Computed values

Crystal & Symmetry & Functional & Result \\
\hline
Rb$_{2}$InBiBr$_{6}$ & R3 & PET-MAD-S 1.6 (machine-learned potential) & elastic constant C44 8.47 GPa; highest zone-centre vibration of the computed cell 153.6 cm⁻¹; Poisson's ratio (Hill average) 0.322; longitudinal speed of sound in a polycrystal 2.302 km/s; transverse speed of sound in a polycrystal 1.179 km/s; elastic Debye temperature 115.2 K \\
Al$_{2}$PAs & P4/mmm & GFN1-xTB (tight binding) & elastic constant C44 26.54 GPa; Poisson's ratio (Hill average) 0.297; longitudinal speed of sound in a polycrystal 6.049 km/s; transverse speed of sound in a polycrystal 3.252 km/s; elastic Debye temperature 422.5 K \\
RuAl$_{6}$Si$_{2}$ & P$\bar{6}$2m & PET-OMAD-S (machine-learned potential) & elastic constant C44 25.79 GPa; Poisson's ratio (Hill average) 0.338; longitudinal speed of sound in a polycrystal 6.327 km/s; transverse speed of sound in a polycrystal 3.133 km/s; elastic Debye temperature 418.3 K \\
HfCu$_{2}$Al & P6$_{3}$/mmc & PET-OMat-S (machine-learned potential) & elastic constant C44 71.47 GPa; Poisson's ratio (Hill average) 0.268; longitudinal speed of sound in a polycrystal 4.977 km/s; transverse speed of sound in a polycrystal 2.801 km/s; elastic Debye temperature 374.5 K \\